zinc-blende SiGe (F-43m), carbon interstitial defect (C_i), an ordered alloy, charge +1, spin 1/2, about C2v symmetry, nucleus: Ge with 1 C at 1.88 Å and 2 Si at 2.33 Å, 1.88 Å from the atom with the most spin by HSE06 (remark: sensitive to the k-mesh; rough, as it's sensitive to the k-mesh; the isotropic part lacks core polarization) -> ⁷³Ge isotropic HF parameter a 14.1 MHz, ⁷³Ge anisotropic hf coupling A_aniso (A∥ = A_iso + 2A_aniso) 0.38 MHz